Formula & Symmetry & Case & Method & Remark & Result \\
\hline
AgSbTe & C2/m, monoclinic & - & PET-OMat-S (machine-learned potential) & - & min. optical phonon freq. at Γ (imag. as negative) 31.17 cm^-1 \\
Ag$_{2}$In & Fd$\bar{3}$m, cubic & - & HISS & - & min. optical phonon freq. at Γ (imag. as negative) -47.10 cm^-1 \\
Ba$_{2}$O$_{5}$Y$_{2}$ & C2/m, monoclinic & under uniaxial strain of -4.5% in the [100] direction & DFT-PBEsol & - & min. optical phonon freq. at Γ (imag. as negative) 87.04 cm^-1; average high-frequency dielectric constant 4.339; long-wavelength index of refraction (isotropic average) 2.083 \\
ZnZrF6 & R-3 & - & r2SCAN+D3(BJ) & - & min. optical phonon freq. at Γ (imag. as negative) 111.1 cm^-1; average high-frequency dielectric constant 2.303; long-wavelength index of refraction (isotropic average) 1.518; birefringence (n$_{e}$ − n$_{o}$) 0.015 \\
AgAlInZr & Pmmm, orthorhombic & - & PET-MAD-S 1.6 (machine-learned potential) & - & min. optical phonon freq. at Γ (imag. as negative) 95.45 cm^-1 \\
CaOsPtSi$_{2}$ & I$\bar{4}$m2, tetragonal & - & hybrid DFT (HSE06) & - & min. optical phonon freq. at Γ (imag. as negative) 126.5 cm^-1 \\
L12 InPt$_{3}$ & - & +0.8% biaxial strain parallel to (111) & HISS & - & min. optical phonon freq. at Γ (imag. as negative) 106.8 cm^-1 \\
Ca$_{3}$F$_{2}$Sn & Cmcm, orthorhombic & - & WC & - & min. optical phonon freq. at Γ (imag. as negative) 46.45 cm^-1 \\
MgNiO$_{2}$ & I4$_{1}$/amd, tetragonal & -1% biaxial strain parallel to (001) & rigid-ion Morse (force field) & not the ground state & min. optical phonon freq. at Γ (imag. as negative) 193.2 cm^-1 \\
CaPtZnAl2 & I4mm & - & SevenNet-l3i5 (machine-learned potential) & - & min. optical phonon freq. at Γ (imag. as negative) 80.81 cm^-1 \\
chalcopyrite CuGaSe2 & I-42d & -0.5% biaxial strain in the (100) plane & PET-OMat-S (machine-learned potential) & - & min. optical phonon freq. at Γ (imag. as negative) 57.72 cm^-1 \\
tricopper arsenide (Cu$_{3}$As) & Pm$\bar{3}$m, cubic & - & DFT-PBEsol & - & min. optical phonon freq. at Γ (imag. as negative) -106.8 cm^-1; birefringence (n$_{e}$ − n$_{o}$) 0.000 \\
rhombohedral barium bismuthate & - & under uniaxial strain of +1.6% in the [0001] direction & DFT-PBEsol & - & min. optical phonon freq. at Γ (imag. as negative) -51.66 cm^-1 \\
HRhS2 & Pmn21 & - & r2SCAN+D3(BJ) & - & min. optical phonon freq. at Γ (imag. as negative) 98.68 cm^-1 \\
CsMgBiBr6 & P312 & - & AM05 & doubtful: it relaxed to a cell whose proportions differ from the given one's by over 8% & min. optical phonon freq. at Γ (imag. as negative) 12.22 cm^-1 \\
HfZrMn4 & F-43m & -1% uniaxial strain along [110] & PET-OMat-S (machine-learned potential) & - & min. optical phonon freq. at Γ (imag. as negative) 131.7 cm^-1 \\